Calculated properties

orthorhombic Sc4GeTe3 in No. 65 / PBEsol with spin–orbit coupling / unscreened plasma energy ħω_pl: 3.4 eV / rms Fermi velocity: 0.46 ×10⁶ m/s / Fermi-level density of states g(EF) summed over spin: 0.49 per eV per atom / electron-phonon coupling strength: 0.28 / transport electron-phonon coupling constant: 0.33 / phonon energy at which the cumulative transport electron-phonon coupling reaches half its total: 17 meV
Y5Si3 in P63/mcm / r2SCAN / Drude plasma frequency in the a direction: 1.7 eV / ħω_p,c: 1.7 eV
tetragonal LaCu2Ge2 in No. 139 / r2SCAN / unscreened plasma energy ħω_pl: 5.1 eV / rms Fermi velocity: 0.79 ×10⁶ m/s / Fermi-level density of states g(EF) summed over spin: 0.28 per eV per atom / electron-phonon coupling strength: 0.34 / transport electron-phonon coupling constant: 0.34 / phonon energy at which the cumulative transport electron-phonon coupling reaches half its total: 13 meV
hexagonal Zr6RuTe2 in No. 189 / PBEsol with spin–orbit coupling / Drude plasma frequency in the a direction: 2.1 eV / ħω_p,c: 5.1 eV
tetragonal LaOs2Si2 in No. 139 / r2SCAN / Drude plasma frequency in the a direction: 3.4 eV / ħω_p,c: 5.5 eV
hexagonal LaMg2Cu9 in No. 194 / r2SCAN / Drude plasma frequency in the a direction: 3.4 eV / ħω_p,c: 4.7 eV
tetragonal ThOs2Si2 in No. 139 / r2SCAN / unscreened plasma energy ħω_pl: 4.3 eV / rms Fermi velocity: 0.51 ×10⁶ m/s / Fermi-level density of states g(EF) summed over spin: 0.48 per eV per atom / electron-phonon coupling strength: 0.34 / transport electron-phonon coupling constant: 0.36 / phonon energy at which the cumulative transport electron-phonon coupling reaches half its total: 12 meV
cubic NiCu3 in No. 221 / r2SCAN / unscreened plasma energy ħω_pl: 6.2 eV / rms Fermi velocity: 0.60 ×10⁶ m/s / Fermi-level density of states g(EF) summed over spin: 0.46 per eV per atom / electron-phonon coupling strength: 0.10 / transport electron-phonon coupling constant: 0.11 / phonon energy at which the cumulative transport electron-phonon coupling reaches half its total: 21 meV
hexagonal HfPdAs in No. 189 / PBEsol with spin–orbit coupling / Drude plasma frequency in the a direction: 2.5 eV / ħω_p,c: 3.1 eV
tetragonal Mg2Pt5B in No. 107 / r2SCAN / Drude plasma frequency in the a direction: 4.5 eV / ħω_p,c: 3.9 eV
Sc2In2N in R-3m / r2SCAN / unscreened plasma energy ħω_pl: 5.0 eV / rms Fermi velocity: 0.57 ×10⁶ m/s / electron–phonon coupling-weighted log-average phonon energy ħω_log: 17 meV / ħω̄_2: 28 meV / EPC constant λ × second moment of the phonon energy ⟨ω²⟩: 370 meV² / phonon energy at which the cumulative electron-phonon coupling λ(ω) reaches half its total: 17 meV
hexagonal ordered YTe0.25S0.75 in No. 194 / r2SCAN / Drude plasma frequency in the a direction: 2.9 eV / ħω_p,c: 1.6 eV
hexagonal YPdAl / r2SCAN / unscreened plasma energy ħω_pl: 4.3 eV / rms Fermi velocity: 0.45 ×10⁶ m/s / Fermi-level density of states g(EF) summed over spin: 0.68 per eV per atom / electron-phonon coupling strength: 0.51 / transport electron-phonon coupling constant: 0.56 / phonon energy at which the cumulative transport electron-phonon coupling reaches half its total: 14 meV
orthorhombic YTe3 in No. 63 / PBEsol with spin–orbit coupling / unscreened plasma energy ħω_pl: 5.7 eV / rms Fermi velocity: 1.20 ×10⁶ m/s / Fermi-level density of states g(EF) summed over spin: 0.25 per eV per atom / electron-phonon coupling strength: 0.35 / transport electron-phonon coupling constant: 0.50 / phonon energy at which the cumulative transport electron-phonon coupling reaches half its total: 13 meV
cubic Cu2ZrIn in No. 225 / r2SCAN / unscreened plasma energy ħω_pl: 5.2 eV / rms Fermi velocity: 0.73 ×10⁶ m/s / Fermi-level density of states g(EF) summed over spin: 0.32 per eV per atom / electron-phonon coupling strength: 0.32 / transport electron-phonon coupling constant: 0.37 / phonon energy at which the cumulative transport electron-phonon coupling reaches half its total: 12 meV
orthorhombic Y6MgAl5 in No. 65 / r2SCAN / unscreened plasma energy ħω_pl: 3.0 eV / rms Fermi velocity: 0.47 ×10⁶ m/s / electron–phonon coupling-weighted log-average phonon energy ħω_log: 16 meV / ħω̄_2: 20 meV / EPC constant λ × second moment of the phonon energy ⟨ω²⟩: 76 meV² / phonon energy at which the cumulative electron-phonon coupling λ(ω) reaches half its total: 15 meV
oP10-CrB4 / r2SCAN / unscreened plasma energy ħω_pl: 2.2 eV / rms Fermi velocity: 0.43 ×10⁶ m/s / electron–phonon coupling-weighted log-average phonon energy ħω_log: 55 meV / ħω̄_2: 65 meV / EPC constant λ × second moment of the phonon energy ⟨ω²⟩: 420 meV² / phonon energy at which the cumulative electron-phonon coupling λ(ω) reaches half its total: 56 meV
cubic Cu7Al in No. 225 / r2SCAN / unscreened plasma energy ħω_pl: 7.9 eV / rms Fermi velocity: 1.01 ×10⁶ m/s / Fermi-level density of states g(EF) summed over spin: 0.27 per eV per atom / electron-phonon coupling strength: 0.18 / transport electron-phonon coupling constant: 0.20 / phonon energy at which the cumulative transport electron-phonon coupling reaches half its total: 18 meV
Fe3Al in Immm / PBEsol / ωp for majority-spin electrons: 3.3 eV / N(EF) for majority spin: 0.41 per eV per atom / EPC constant λ (majority spin): 0.29 / transport e-ph coupling strength of majority-spin electrons: 0.29 / ωp for minority-spin electrons: 2.4 eV / minority-spin density of states at the Fermi level: 0.65 per eV per atom
tetragonal BaAuSn3 in No. 107 / PBEsol with spin–orbit coupling / Drude plasma frequency in the a direction: 5.1 eV / ħω_p,c: 2.1 eV
tetragonal YScAu4 in No. 123 / r2SCAN / unscreened plasma energy ħω_pl: 4.4 eV / rms Fermi velocity: 0.66 ×10⁶ m/s / Fermi-level density of states g(EF) summed over spin: 0.34 per eV per atom / electron-phonon coupling strength: 0.19 / transport electron-phonon coupling constant: 0.20 / phonon energy at which the cumulative transport electron-phonon coupling reaches half its total: 9.5 meV
orthorhombic Rh2Sb in No. 62 / r2SCAN / unscreened plasma energy ħω_pl: 2.5 eV / rms Fermi velocity: 0.26 ×10⁶ m/s / electron–phonon coupling-weighted log-average phonon energy ħω_log: 13 meV / ħω̄_2: 15 meV / EPC constant λ × second moment of the phonon energy ⟨ω²⟩: 82 meV² / phonon energy at which the cumulative electron-phonon coupling λ(ω) reaches half its total: 14 meV
orthorhombic LaGe5 in No. 71 / r2SCAN / unscreened plasma energy ħω_pl: 6.2 eV / rms Fermi velocity: 0.85 ×10⁶ m/s / Fermi-level density of states g(EF) summed over spin: 0.43 per eV per atom / electron-phonon coupling strength: 1.09 / transport electron-phonon coupling constant: 1.26 / phonon energy at which the cumulative transport electron-phonon coupling reaches half its total: 9.0 meV
hexagonal Zr6CoAs2 in No. 189 / r2SCAN / unscreened plasma energy ħω_pl: 3.3 eV / rms Fermi velocity: 0.33 ×10⁶ m/s / electron–phonon coupling-weighted log-average phonon energy ħω_log: 16 meV / ħω̄_2: 18 meV / EPC constant λ × second moment of the phonon energy ⟨ω²⟩: 170 meV² / phonon energy at which the cumulative electron-phonon coupling λ(ω) reaches half its total: 16 meV
tetragonal HfNiCuSi2 in No. 119 / r2SCAN / unscreened plasma energy ħω_pl: 4.4 eV / rms Fermi velocity: 0.64 ×10⁶ m/s / electron–phonon coupling-weighted log-average phonon energy ħω_log: 20 meV / ħω̄_2: 27 meV / EPC constant λ × second moment of the phonon energy ⟨ω²⟩: 140 meV² / phonon energy at which the cumulative electron-phonon coupling λ(ω) reaches half its total: 17 meV
hexagonal HfSn2 in No. 180 / PBEsol with spin–orbit coupling / unscreened plasma energy ħω_pl: 4.5 eV / rms Fermi velocity: 0.64 ×10⁶ m/s / electron–phonon coupling-weighted log-average phonon energy ħω_log: 12 meV / ħω̄_2: 14 meV / EPC constant λ × second moment of the phonon energy ⟨ω²⟩: 63 meV² / phonon energy at which the cumulative electron-phonon coupling λ(ω) reaches half its total: 12 meV
TiGe in Pnma / r2SCAN / unscreened plasma energy ħω_pl: 2.0 eV / rms Fermi velocity: 0.36 ×10⁶ m/s / electron–phonon coupling-weighted log-average phonon energy ħω_log: 22 meV / ħω̄_2: 26 meV / EPC constant λ × second moment of the phonon energy ⟨ω²⟩: 73 meV² / phonon energy at which the cumulative electron-phonon coupling λ(ω) reaches half its total: 24 meV
orthorhombic La3SnTe2 in No. 71 / PBEsol with spin–orbit coupling / unscreened plasma energy ħω_pl: 3.1 eV / rms Fermi velocity: 0.55 ×10⁶ m/s / electron–phonon coupling-weighted log-average phonon energy ħω_log: 12 meV / ħω̄_2: 13 meV / EPC constant λ × second moment of the phonon energy ⟨ω²⟩: 37 meV² / phonon energy at which the cumulative electron-phonon coupling λ(ω) reaches half its total: 14 meV
tetragonal CaRh2Ge2 in No. 139 / r2SCAN / unscreened plasma energy ħω_pl: 4.3 eV / rms Fermi velocity: 0.70 ×10⁶ m/s / Fermi-level density of states g(EF) summed over spin: 0.27 per eV per atom / electron-phonon coupling strength: 0.21 / transport electron-phonon coupling constant: 0.22 / phonon energy at which the cumulative transport electron-phonon coupling reaches half its total: 17 meV
orthorhombic Nd2Ni7P4 in No. 31 / PBEsol / unscreened plasma energy ħω_pl: 2.0 eV / rms Fermi velocity: 0.18 ×10⁶ m/s / Fermi-level density of states g(EF) summed over spin: 0.60 per eV per atom / electron-phonon coupling strength: 0.32 / transport electron-phonon coupling constant: 0.32 / phonon energy at which the cumulative transport electron-phonon coupling reaches half its total: 19 meV
ZrRu2 in P63/mmc / r2SCAN / unscreened plasma energy ħω_pl: 2.9 eV / rms Fermi velocity: 0.24 ×10⁶ m/s / Fermi-level density of states g(EF) summed over spin: 0.93 per eV per atom / electron-phonon coupling strength: 0.86 / transport electron-phonon coupling constant: 0.88 / phonon energy at which the cumulative transport electron-phonon coupling reaches half its total: 16 meV
tetragonal Pd5Cu4 in No. 139 / r2SCAN / Drude plasma frequency in the a direction: 5.8 eV / ħω_p,c: 5.6 eV